AM05 run on Cu3Al5 (100) (No. 12), t_film = 9.2 Å (remark: doubtful: it includes the strain energy of another functional's geometry) finished: surface energy per unit area = 1.37 J/m2
MS0 run on PrFe2Si2 (No. 139) finished: calculated band gap = 0.00 eV
r²SCAN run on Mg8In3 (100) (No. 12), t_film = 14.4 Å finished: density of states within about 0.2 eV of the Fermi energy = 0.399 states/eV per atom
N12 run on La2Ru2Ga2C (100) (No. 12), t_film = 12.9 Å finished: WF = 3.33 eV